Calculated properties

crystal & system & functional & remark & indium 3d core-level binding energy minus its mean value in the film without defects [eV] \\
\hline
a-InZnO (In:Zn = 5:1) & In atom (neighbours O at 2.08, 2.23, 2.24, 2.28 and 2.38 Å; H at 1.76 Å; nearest metal In at 3.06 Å; 1.76 Å from the defect) at interstitial H (charge -1; as H on metal; nearest metals In at 1.8 Å, In at 1.9 Å, In at 2.1 Å, Zn at 3.1 Å and In at 3.4 Å) & LAK ΔSCF on r²SCAN geometries & not checked against measurements; a learned potential made the glass; the structure isn't a minimum in HSE06; usually not the lowest form at this charge; without the cell's charged background, about 0.2 eV higher per unit of positive charge & 0.20 \\
a-InZnO (In:Zn = 2:1) & In atom (with a share of the trapped electrons; neighbours O at 2.18, 2.18 and 2.21 Å; nearest metal Zn at 2.76 Å; 2.22 Å from the defect) at an O vacancy (charge 0; the missing O was bonded to 1 In and 3 Zn; nearest metals Zn at 1.9 Å, In at 2.2 Å, Zn at 2.3 Å, Zn at 2.3 Å and In at 3.3 Å) & LAK ΔSCF on r²SCAN geometries & not checked against measurements; a learned potential made the glass; includes a lasting rearrangement of the glass & -0.05 \\